First-principles data

an isolated pair of neutral Sr atoms, lowest electronic state found, relative to the separate atoms
functional: scalar-relativistic CCSD(T)
remark: not checked against measurements
two-body interaction energy at 1 Å separation: 210.5 eV
two-body interaction energy at 1.1 Å separation: 146.1 eV
two-body interaction energy at 1.2 Å separation: 102.8 eV
two-body interaction energy at 1.3 Å separation: 72.51 eV
two-body interaction energy at 1.4 Å separation: 52.12 eV
two-body interaction energy at 1.5 Å separation: 38.07 eV

gas-phase ion-pair formation e⁻ + AlCl2(NHMe) → AlCl(NHMe)⁺ + Cl⁻ + e⁻
functional: CCSD(T)//ωB97X-D3(BJ)
remark: not checked against measurements
minimum energy thermochemically required for the reaction at 0 K: 8.77 eV

amorphous In-Ga-Zn oxide (In:Ga:Zn = 3:1:1), In atom (bonded to 5 O and 1 H; to 6 O without the defect; 2.01 Å from the defect) at an O vacancy holding one H (charge -1; as H on metal; the missing O was bonded to 2 In and 2 Zn; nearest metals Zn at 2.0 Å, In at 2.3 Å, In at 2.4 Å, Ga at 2.5 Å and Zn at 2.6 Å)
functional: HSE06 on r²SCAN geometries
remark: such values missed their lab check, which had only other elements; a learned potential made the glass; it may ionize in a larger cell; metals trap two of the electrons, and in HSE06 such forms are almost never as stable as charge +1
C_Q(¹¹⁵In): 170 MHz

wurtzite-structure AlN containing 16.7 at.% calcium and 16.7 at.% zirconium relative to total cations, (0001) film, +3% biaxial strain, one Al32Ca8Zr8N48 SQS
functional: DFT-PBEsol
remark: not checked against measurements
longitudinal acoustic velocity along c (open circuit): 7.56 km s⁻¹

clean W(110) surface, reaction HfCl4 → HfCl3* + Cl* at a full inhibitor layer of diethyl sulfide (bound by Et2S → C2H5S* + C2H5*; 2.7 per nm²), less one molecule per cell,, A = 1.48 nm², P = 10 Pa
functional: transition-state theory on optB88-vdW//r²SCAN+rVV10
remark: not checked against measurements; with estimated vibrations
Arrhenius activation energy of the surface reaction starting from the adsorbed state at 250 °C: 0.39 eV
common logarithm of the forward reaction rate coefficient (per second, from the adsorbed state) at 250 °C: 9.3
log10(k_rev/s⁻¹) at 250 °C: 11.8
log10 of the forward turnover frequency in s⁻¹ at 250 °C, neglecting the reverse reaction: 4.1

HF-promoted Si–N hydrolysis of the silicon nitride model cluster Si(NHSiH3)2(OH)-NHSiH3 in water, plus 3 explicit H2O, etchant conc. 1 M, proceeding associatively
functional: r²SCAN-D4/SMD//B3LYP-D4
remark: this method missed its lab check; the change with temperature is unreliable; ωB97M-V's Si-N barriers are far below those from measured etch rates
log10 of the pseudo-first-order Eyring rate constant per bond in s⁻¹ at 80 °C and 1 mol/L etchant: 2.2

decomposition of adsorbed CCHC(O)CHCC to adsorbed CCHC(O)CHC and adsorbed atomic carbon on the Rh(211) surface
functional: harmonic transition-state theory on rev-vdW-DF2
remark: this method missed its lab check on barriers
log10 of the forward rate constant in s⁻¹ at 200 °C: 2.4
log10 of the forward rate constant in s⁻¹ at 300 °C: 4.3
log10 of the forward rate constant in s⁻¹ at 400 °C: 5.6
log10 of the reverse rate constant in s⁻¹ at 300 °C, per site at unit coverages: -0.9

amorphous indium gallium zinc oxide with an atomic ratio of In:Ga:Zn = 3:1:2, In atom (bonded to 5 O; 2.41 Å from the defect) at an O vacancy (charge +2; the missing O was bonded to 1 In, 1 Ga and 2 Zn; nearest metals Ga at 1.9 Å, In at 2.4 Å, Zn at 2.4 Å, Zn at 2.9 Å and Zn at 3.0 Å)
functional: DFT-r2SCAN
remark: such values missed their lab check, which had only other elements; a learned potential made the glass; includes a lasting rearrangement of the glass
C_Q(¹¹⁵In): -280 MHz
EFG tensor asymmetry: 0.88

OH-covered bixbyite In2O3(111), bridging OH site density 3.4 per nm², reaction O-H* + In(acac)3 → O-In(acac)2* + Hacac (first ligand exchange), surface supercell of 1.78 nm²
functional: ωB97M-V//r²SCAN+rVV10
remark: not checked against measurements
adsorption energy before reaction, E(adsorbed) − E(separated): -2.14 eV
energy change on going from the separated reactants to the separated products: -0.42 eV
reaction energy at the most stable site found, from separated reactants to separated products: -1.12 eV
energy of reaction from isolated reactants to adsorbed products, before any product desorbs: -1.72 eV
desorption energy of the gas-phase product: 1.31 eV

gaseous TiH2Cl, name: chlorodihydridotitanium
functional: ωB97M-V without VV10//ωB97X-D3(BJ)
magnitude of the dipole moment: 0.77 D

amorphous indium gallium zinc oxide with an atomic ratio of In:Ga:Zn = 5:1:3, O atom (bonded to 3 In and 1 Zn; 3.14 Å from the defect) at interstitial H (charge -1; as H on metal; nearest metals In at 1.8 Å, In at 2.3 Å, In at 2.4 Å, Zn at 2.7 Å and In at 3.4 Å)
functional: HSE06 on r²SCAN geometries
remark: such values missed their lab check; a learned potential made the glass; usually not the lowest form at this charge; includes a lasting rearrangement of the glass
C_Q(¹⁷O): 1.45 MHz

gas-phase dissociative electron attachment e⁻ + Mo(NtBu)F2 → MoF2⁻ + NtBu
functional: B2GP-PLYP-D3(BJ)//ωB97X-D3(BJ)
remark: not checked against measurements; a ground state's spin is unsure
minimum energy thermochemically required for the reaction at 0 K: 3.81 eV

ZrO2 glass, reaction Zr-O + NH3 → Zr-NH2 + H-O of one molecule with one Zr-O bond, bare site, one typical 2.04 Å bond, target Zr with 6 O neighbors, leaving O with 3 Zr neighbors, angles to the bond 106° and 142°
functional: r²SCAN+rVV10
remark: a learned potential made the glass
attacked-Zr Bader charge: 2.65 e
Bader charge on the leaving O atom: -1.31 e

pseudomorphic Rh on Ag(111)
functional: r²SCAN+rVV10
remark: this method missed its lab check on wetting
formation energy per atom of monolayer 1 relative to the unstrained bulk metal (negative = wetting): 1.05 eV
ΔE_f (ML 2) per atom vs. unstrained bulk metal: 0.02 eV
ΔE_f (ML 3) per atom vs. unstrained bulk metal: 0.18 eV
formation energy of the first monolayer per unit area, from the bulk metal and the bare substrate: 2.33 J/m²
cohesive energy per atom of the first monolayer on the substrate, including film–substrate bonding, vs. free atoms (positive = bound): 4.74 eV
ΔE_bury per atom (first ML beneath one substrate layer): -0.40 eV

cubic BAs, substitutional iron impurity at the boron site, charge-neutral, 1 unpaired spin
functional: DFT-r2SCAN
remark: rough, as its spin state depends on the k-points
Fe displacement from the ideal lattice site: 0.07 angstrom

L12 ScIr3 [Pm-3m], averaged over orientations, single crystal with fully diffuse surfaces
functional: r²SCAN + a Boltzmann size-effect model
remark: not checked against measurements; its bulk resistivity comes from a calculation that missed its lab check
electrical resistivity as a 5 nm thin film at 295 K: 28.1 μΩ-cm
electrical resistivity as a 10 nm thin film at 295 K: 24.6 μΩ-cm
electrical resistivity as a 20 nm thin film at 295 K: 22.8 μΩ-cm
electrical resistivity as a 50 nm thin film at 295 K: 21.9 μΩ-cm